the aqueous cleavage of the Hf-O bond of Hf(OH)3-OHf(OH)3 (a cluster model of HfO2) by OH⁻, no further explicit waters, etchant at 1 mol/L, hydrolysis by ωB97M-V/SMD//B3LYP-D4 (remark: this method missed its lab check; includes the metal's uptake of water; the metal may hold too few waters; with so few waters the separated reactants lie too high, so the etchant seems too reactive; forms with a further bridge, which can be much lower, were left out) => reactant-complex free energy at 25 °C, referenced to the free reactants -97.0 kJ/mol, transition-state Gibbs energy with respect to the separated reactants (Hf–O scission, 25 °C) 2.7 kJ/mol, G_rel of the product complex (25 °C, reference: infinitely separated reactants) 0.7 kJ/mol
aqueous Si-Ge scission with HF as the etching species (SiH2(GeH3)-GeH3 cluster for SiGe), 1 M etchant, 3 more waters treated explicitly, associative channel by ωB97M-V/SMD//B3LYP-D4 (remark: this method missed its lab check) => reactant-complex free energy at 25 °C, referenced to the free reactants 27.6 kJ/mol, free energy of intermediate 1 (adduct) at 25 °C with respect to the separated reactants 77.3 kJ/mol, Gibbs free energy of TS2 (Si–Ge bond cleavage) relative to the separated reactants at 25 °C 91.3 kJ/mol, Gibbs energy of the 2nd intermediate with respect to the infinitely separated reactants at 25 °C (bond ruptured, new group attached to the centre) 86.5 kJ/mol, G_rel of the product complex (25 °C, reference: infinitely separated reactants) -39.3 kJ/mol
aqueous cleavage of the Si-O bond of Si(CH3)2-O in the ring Si(CH3)2O(SiH2O)2 (a cluster model of a low-k organosilicate) by F⁻, 1 M etchant, 3 more waters treated explicitly, associative channel by LC-ωPBE-D3(BJ)/SMD//B3LYP-D4 (remark: this method missed its lab check) => reactant-complex free energy at 25 °C, referenced to the free reactants 39.8 kJ/mol, Gibbs free energy of the first transition state (Si-F bond formation) relative to the separated reactants at 25 °C 70.9 kJ/mol, Gibbs free energy of the intermediate (adduct) relative to the separated reactants at 25 °C 64.9 kJ/mol, Gibbs free energy of TS2 (Si–O bond cleavage) relative to the separated reactants at 25 °C 74.7 kJ/mol, G_rel of the product complex (25 °C, reference: infinitely separated reactants) 41.8 kJ/mol
breaking of the Ga-O bond by aqueous F⁻ in gallium silicate modeled as the cluster Ga(OH)2(H2O)-OSi(OH)3, 3 additional explicit waters, etchant concentration 1 mol/L, via initial coordination of the entering group to the metal by LC-ωPBE-D3(BJ)/SMD//B3LYP-D4 (remark: this method missed its lab check; includes the metal's uptake of water; the metal may hold too few waters; forms with a further bridge, which can be much lower, were left out) => reactant-complex free energy at 25 °C, referenced to the free reactants -3.8 kJ/mol, Gibbs free energy of the first transition state (Ga-F bond formation) relative to the separated reactants at 25 °C 19.2 kJ/mol, ΔG of the first intermediate (bond unbroken, new non-aqua ligand on the metal) vs. separated reactants at 25 °C -24.3 kJ/mol, ΔG(TS2, 2 H transfers) vs. separated reactants at 25 °C 31.5 kJ/mol, relative free energy of the bond-intact second intermediate bearing a new non-aqua ligand on the metal (25 °C, sum of isolated reactants set to zero) 6.1 kJ/mol, ΔG(TS3, Ga–O cleavage) vs. separated reactants at 25 °C 4.5 kJ/mol
aqueous cleavage of the Si-O bond of Si-OH at a corner of the cage Si4O6, whose other corners bear H (a cluster model of SiO2) by HF2⁻, 1 M etchant, 3 more waters treated explicitly, associative channel by r2SCAN-D4/SMD//B3LYP-D4 (remark: this method missed its lab check) => reactant-complex free energy at 25 °C, referenced to the free reactants 5.8 kJ/mol, relative Gibbs energy of TS1 (Si-F bond forming and H transfer, 25 °C, separated reactants taken as zero) 28.9 kJ/mol, free energy of intermediate 1 (adduct) at 25 °C with respect to the separated reactants 0.2 kJ/mol, ΔG‡ of TS2 (Si–O bond making with H transfer, 25 °C) measured from the separated reactants 16.0 kJ/mol, Gibbs free energy of the second intermediate (adduct) relative to the separated reactants at 25 °C -2.0 kJ/mol, Gibbs energy of the third activated complex (breaking of the Si-O bond and transfer of H) minus that of the separated reactants at 25 °C 15.9 kJ/mol
cleavage of the Si–N bond by aqueous F⁻ in the Si(OH)3-N(CH3)2 cluster model of SiCN, 1 M etchant, 3 more waters treated explicitly, associative channel by DLPNO-CCSD(T)/CBS//B3LYP-D4 plus ωB97M-V/SMD solvation (remark: this method missed its lab check) => reactant-complex free energy at 25 °C, referenced to the free reactants 20.2 kJ/mol, Gibbs free energy of the first transition state (Si-F bond formation) relative to the separated reactants at 25 °C 51.6 kJ/mol, Gibbs free energy of the intermediate (adduct) relative to the separated reactants at 25 °C 2.1 kJ/mol, Gibbs free energy of TS2 (Si–N bond cleavage) relative to the separated reactants at 25 °C 5.0 kJ/mol, G_rel of the product complex (25 °C, reference: infinitely separated reactants) -16.2 kJ/mol
the aqueous cleavage of the Ge-H bond of GeH(GeH3)2-H (a cluster model of germanium) by acid hydrolysis with H3O⁺, 3 further explicit waters, etchant at 1 mol/L, direct path with no adduct by LC-ωPBE-D3(BJ)/SMD//B3LYP-D4 (remark: this method missed its lab check) => reactant-complex free energy at 25 °C, referenced to the free reactants 29.7 kJ/mol, free energy barrier measured from the isolated reactants at 25 °C for forming Ge–O and breaking Ge–H with 2 H transfers 145.7 kJ/mol, G_rel of the product complex (25 °C, reference: infinitely separated reactants) 32.6 kJ/mol
aqueous cleavage of the Si-H bond of SiH(SiH3)2-H (a cluster model of silicon) by HF2⁻ with NH4⁺, with 3 extra water molecules treated explicitly, 1 mol L⁻¹ preassembled etchant, via an associative pathway by r2SCAN-D4/SMD//B3LYP-D4 (remark: this method missed its lab check) => reactant-complex free energy at 25 °C, referenced to the free reactants 29.9 kJ/mol, relative Gibbs free energy of TS1 (Si-F bond forming and 2 H transfers, 25 °C, separated reactants set to zero) 73.1 kJ/mol, Gibbs free energy of the intermediate (adduct) relative to the separated reactants at 25 °C 66.8 kJ/mol, Gibbs energy change from the separated reactants to transition state 2 (Si–H bond scission accompanied by hydrogen transfer) at 25 °C 75.0 kJ/mol, G_rel of the product complex (25 °C, reference: infinitely separated reactants) -31.9 kJ/mol
the aqueous oxidation of the Si-Si bond of Si(OH)3-SiH3 (a cluster model of silicon) by HO2⁻, 6 further explicit waters, etchant at 1 mol/L, multistep oxidation by PBE0-D3(BJ)/SMD//B3LYP-D4 (remark: this method missed its lab check) => reactant-complex free energy at 25 °C, referenced to the free reactants -14.1 kJ/mol, Gibbs free energy of the first transition state (Si-O bond formation) relative to the separated reactants at 25 °C 27.6 kJ/mol, Gibbs free energy of the intermediate (adduct) relative to the separated reactants at 25 °C 7.7 kJ/mol, Gibbs free energy of TS2 (Si–O formation, Si–Si and O–O cleavage, H transfer) relative to the separated reactants at 25 °C 26.0 kJ/mol, G_rel of the product complex (25 °C, reference: infinitely separated reactants) -537.7 kJ/mol
aqueous Si-O hydrolysis of low-k OSG (cluster model Si(CH3)(OH)2-OSiH3), in neat water with 3 additional explicit waters, associative route by ωB97M-V/SMD//B3LYP-D4 (remark: this method missed its lab check) => reactant-complex free energy at 25 °C, referenced to the free reactants 11.2 kJ/mol, Gibbs free energy of the intermediate (adduct) relative to the separated reactants at 25 °C 108.6 kJ/mol, G_rel of the product complex (25 °C, reference: infinitely separated reactants) 26.0 kJ/mol
the aqueous cleavage of the Si-O bond of Si(OSiH3)2(CH3)-OSiH3 (a cluster model of a low-k organosilicate) by HF, 3 further explicit waters, etchant at 1 mol/L, associative path by LC-ωPBE-D3(BJ)/SMD//B3LYP-D4 (remark: this method missed its lab check) => reactant-complex free energy at 25 °C, referenced to the free reactants 31.0 kJ/mol, relative Gibbs free energy of TS1 (Si-F bond forming and 2 H transfers, 25 °C, separated reactants set to zero) 73.7 kJ/mol, Gibbs free energy of the intermediate (adduct) relative to the separated reactants at 25 °C 72.5 kJ/mol, G_rel of the product complex (25 °C, reference: infinitely separated reactants) 26.2 kJ/mol
Si-H cleavage by HF2⁻(aq) in SiH(SiH3)2-H (cluster model for Si), no further explicit waters, etchant at 1 mol/L, associative path by ωB97M-V/C-PCM//B3LYP-D4 (remark: this method missed its lab check; with so few waters the separated reactants lie too high, so the etchant seems too reactive) => reactant-complex free energy at 25 °C, referenced to the free reactants 24.7 kJ/mol, Gibbs free energy of the first transition state (Si-F bond formation) relative to the separated reactants at 25 °C 77.4 kJ/mol, Gibbs free energy of the intermediate (adduct) relative to the separated reactants at 25 °C 50.7 kJ/mol, Gibbs energy change from the separated reactants to transition state 2 (Si–H bond scission accompanied by hydrogen transfer) at 25 °C 66.7 kJ/mol, G_rel of the product complex (25 °C, reference: infinitely separated reactants) -61.6 kJ/mol